First-principles data

We ran r2SCAN on Fe1 Rh1 Zr2 (space group P4/mmm) and found that its magnetisation is 0.15 T and its spin polarisation at Fermi level is 46 %. When Cu1 Eu1 F1 S1 (space group P4/nmm) is calculated with r2SCAN, the electron effective mass is 0.33 electron masses. We ran r2SCAN on Ag1 Ca1 In1 (space group Pnma) and found that its mean Bader basin volume (Ca) is 15.3 Å³, its mean Bader basin volume (Ag) is 29.1 Å³ and its mean Bader basin volume (In) is 29.2 Å³. We ran r2SCAN on ReO3-type CaHfF6 and found that its elastic constant (C11) is 164 GPa, its elastic constant (C12) is 11.0 GPa and its elastic constant (C44) is 8.7 GPa. When Fe2As3P (space group Pm) is calculated with r²SCAN shifted to the HSE06 gap, the refractive index at long wavelengths is 4.01, the electronic permittivity is 16.1, the refractive index at 589 nm is 4.86, the birefringence at long wavelengths is 0.262, the birefringence at 589 nm is 0.844 and the onset of direct absorption at 1 per μm is 1.79 eV. When Ca5Ni17Ge8 (space group Amm2) is calculated with r2SCAN, the mean Bader basin volume (Ca) is 13.4 Å³, the mean Bader basin volume (Ni) is 13.9 Å³ and the mean Bader basin volume (Ge) is 17.6 Å³. We ran r2SCAN on B1 Eu1 Pd3 (space group Pm-3m) and found that its mean Bader charge (Eu) is 1.40 e, its mean Bader charge (Pd) is -0.45 e and its mean Bader charge (B) is -0.06 e. We ran r²SCAN with spin–orbit coupling on PaGeO4Br (space group C2/m) and found that its valence spin splitting is 0.00 meV, its valence spin splitting coefficient α is 0.00 eV Å, its conduction spin splitting is 0.00 meV and its conduction spin splitting coefficient α is 0.00 eV Å.